formula, symmetry, system, theory, bulk modulus [GPa]
Mn3Si, Pm-3n, no spin, PBE, 259
V6WRe, P4/mmm, -, r2SCAN, 237
hexagonal NbScSe2, P63/mmc, no spin, r2SCAN, 118
rhombohedral Gd2Ir3Pt, R-3m, -, r2SCAN, 201
Li2CN2, Pnnm, -, r2SCAN+rVV10, 55
orthorhombic IrLaTe, Pnma, no spin, r2SCAN, 93
MgV2O4, I41/a, -, r2SCAN+U, 176
cubic HfPd2Zn, Fm-3m, -, r2SCAN, 165